With DFT (r2SCAN), we obtain for Si3As4 [P-43m] a ΔH_f of -0.1 eV per atom.